First-principles data

Q: What does PBE give for a substitutional vanadium impurity at the Sn site (site 2 of 3) in hafnium tin oxide HfSn3O8 [No. 47] (1 in 6)?
A: The calculated gap between filled and empty levels is 0.398 eV.

Task: estimate the PBE+D3(BJ) result for a sheet of BiInSb2Te6 [No. 8] (1 layer).
Answer: mean distance to the nearest neighbour 2.991 Å, height between the outermost atoms 7.437 Å, lattice constant a 4.278 Å and lattice constant b 7.341 Å

Task: estimate the LDA result for a (001)-oriented surface of rock-salt lead selenide (12.5 Å film).
Answer: ionization energy 4.60 eV

Q: What does r2SCAN+rVV10 give for a (100)-oriented surface of intermetallic TiW2 [No. 69] (6.3 Å film) (remark: doubtful: it includes the strain energy of another functional's geometry)?
A: The surface energy is 3.65 J/m2.

Q: What does HSE06@PBE give for a sheet of PdPtSe2S2?
A: The electron affinity is 3.92 eV.

Task: estimate the PBEsol result for the (111) surface of bcc Fe [Im-3m] (6.6 Å film) (remark: doubtful: it includes the strain energy of another functional's geometry).
Answer: surface energy 3.13 J/m2
Measurements on Fe (δ, Im-3m) find a mean surface energy of 2.08 J/m² (polycrystal).

Q: What does PBE give for a neutral vacant Li site (site 1 of 2) in ordered LiTa0.5Nb0.5O3 [No. 146] (40-atom cell)?
A: The net spin moment of the cell is 1 μB and the largest spin moment on one atom is 0.106 μB.

Task: estimate the PBEsol result for a (001)-oriented surface of ordered Hf0.5Ti0.5O2 [No. 13] (10.2 Å film).
Answer: calculated band gap 2.02 eV
In experiments on Hf0.5Ti0.5O2 (orthorhombic, Pbcn), the optical gap is 3.42 eV (nanostructure, nanocrystalline sputtered film, allowed indirect transition, optical transmission).